Calculated properties

PBEsol, on the structure from r2SCAN+rVV10 gives TlPb2Cl7 (#12) a clamped-ion dielectric permittivity within GGA-PBEsol of 4.74.